Simulation summary

Within MEAM (force field), hexagonal Mn₂Fe₅Co intermetallic (P6̄m2) (remark: without LO-TO splitting) is found to have a highest zone-center phonon of 291 cm-1.
tetragonal P1 Sc5 Se4 (I4/m) was studied in PBEsol (remark: without LO-TO splitting), where its highest zone-center phonon equals 381 cm-1.
Within PBEsol, Fe8Ga (I4/mmm) (remark: without LO-TO splitting) is found to have a highest zone-center phonon of 315 cm-1.
FeCoGa (I4mm) was studied in PBEsol (remark: without LO-TO splitting), where its highest zone-center phonon equals 278 cm-1.
Within PET-MAD-S 1.6 (machine-learned potential), W2TiSiC4 (P3m1) (remark: without LO-TO splitting) is found to have a highest zone-center phonon of 767 cm-1.
tetragonal HfZrNb₂Sn₂ intermetallic (I4mm) was studied in PBEsol (remark: without LO-TO splitting), where its highest zone-center phonon equals 246 cm-1.
Within MACE-MPA-0 (machine-learned potential), monoclinic WMo₂Al₈ intermetallic (C2/m) (remark: without LO-TO splitting) is found to have a highest zone-center phonon of 372 cm-1.
tetragonal lithium silver molybdenum oxide (LiAgMoO₄) (I4̄) was studied in PET-MAD-S 1.6 (machine-learned potential) (remark: without LO-TO splitting), where its highest zone-center phonon equals 876 cm-1.
Within SevenNet-0 (machine-learned potential), Zr3NbBi (C2/m) (remark: doubtful: it relaxed to a cell whose proportions differ from the given one's by over 8%; without LO-TO splitting) is found to have a highest zone-center phonon of 153 cm-1.
Within PET-OMat-S (machine-learned potential), rhombohedral potassium lithium arsenide (KLi₂As) (R3̄m) (remark: without LO-TO splitting) is found to have a highest zone-center phonon of 419 cm-1.
Within SevenNet-0 (machine-learned potential), Cs2CaI4 (I4/mmm) (remark: without LO-TO splitting) is found to have a highest zone-center phonon of 153 cm-1.
Within PBEsol, orthorhombic Ag1 Bi3 Br2 O4 (Amm2) (remark: without LO-TO splitting) is found to have a highest zone-center phonon of 543 cm-1.
Within MACE-MPA-0 (machine-learned potential), ZrNb2VN4 (Imm2) (remark: without LO-TO splitting) is found to have a highest zone-center phonon of 604 cm-1.
monoclinic B1 Br1 Cl4 Sc4 (C2/m) was studied in PBEsol (remark: without LO-TO splitting), where its highest zone-center phonon equals 566 cm-1.
Within MACE-MPA-0 (machine-learned potential), rhombohedral Ir₂Co₅ intermetallic (R3̄m) (remark: without LO-TO splitting) is found to have a highest zone-center phonon of 231 cm-1.
Within PBEsol, Mg2CdS2Se (Cmc21) (remark: without LO-TO splitting) is found to have a highest zone-center phonon of 342 cm-1.
tetragonal MgIr₄ intermetallic (I4/m) was studied in PBEsol (remark: without LO-TO splitting), where its highest zone-center phonon equals 341 cm-1.
rhombohedral Pt₇Ag₆ intermetallic (R3̄m) was studied in PBEsol (remark: without LO-TO splitting), where its highest zone-center phonon equals 251 cm-1.
tetragonal Ti₄MoIr₃ intermetallic (I4/mmm) was studied in PET-OMAD-S (machine-learned potential) (remark: without LO-TO splitting), where its highest zone-center phonon equals 335 cm-1.
Within PBEsol, orthorhombic tantalum titanium carbide (Ta₂Ti₃C₅) (Immm) (remark: without LO-TO splitting) is found to have a highest zone-center phonon of 686 cm-1.
Within PET-OMAD-S+D3(BJ) (machine-learned potential), tetragonal Cl5 Cs2 Nb1 Se1 (I4mm) (remark: without LO-TO splitting) is found to have a highest zone-center phonon of 335 cm-1.
Within MACE-MPA-0 (machine-learned potential), trigonal I1 K1 O6 Pt1 (P312) (remark: without LO-TO splitting) is found to have a highest zone-center phonon of 586 cm-1.
orthorhombic BaPtPdAl₂ intermetallic (Cmme) was studied in MACE-MPA-0 (machine-learned potential) (remark: without LO-TO splitting), where its highest zone-center phonon equals 258 cm-1.
trigonal Ti₂NbAl₃ intermetallic (P3̄m1) was studied in PBEsol (remark: without LO-TO splitting), where its highest zone-center phonon equals 345 cm-1.
Cd4ZnS4Te (Imm2) was studied in PBEsol (remark: without LO-TO splitting), where its highest zone-center phonon equals 284 cm-1.
monoclinic Sr₂Ag intermetallic (C2/m) was studied in PET-OMAD-S (machine-learned potential) (remark: without LO-TO splitting), where its highest zone-center phonon equals 112 cm-1.
Within MACE-MPA-0 (machine-learned potential), orthorhombic Pt₆AuCu₅ intermetallic (Immm) (remark: without LO-TO splitting) is found to have a highest zone-center phonon of 198 cm-1.
tetragonal Cd5 S1 Se4 (I4̄m2) was studied in Stillinger-Weber (force field) (remark: without LO-TO splitting), where its highest zone-center phonon equals 366 cm-1.
orthorhombic barium gold selenide (Ba₂AuSe) (Cmcm) was studied in PBEsol (remark: without LO-TO splitting), where its highest zone-center phonon equals 130 cm-1.
tetragonal As1 Ba1 Ge1 Pd2 (I4/mmm) was studied in PET-OMAD-S (machine-learned potential) (remark: without LO-TO splitting), where its highest zone-center phonon equals 209 cm-1.
Within PET-OMat-S (machine-learned potential), rhombohedral Ba₃Ag₇In₂ intermetallic (R3̄m) (remark: without LO-TO splitting) is found to have a highest zone-center phonon of 143 cm-1.
Within PBEsol, CoPdNi2 (R3m) (remark: without LO-TO splitting) is found to have a highest zone-center phonon of 307 cm-1.